Computed values

Task: estimate the DFT-r2SCAN result for tetragonal Mg4AgAl in I422.
Answer: electronic density of states at the Fermi level N(E_F) 0.38 per eV per atom

Task: estimate the DFT-r2SCAN result for cubic Ba2RhCuZn6 in Fm-3m.
Answer: small-sphere absorption in water over the 400–700 nm range 14 μm²/μm³ and small-sphere absorption in water over the 700–1350 nm range 7.7 μm²/μm³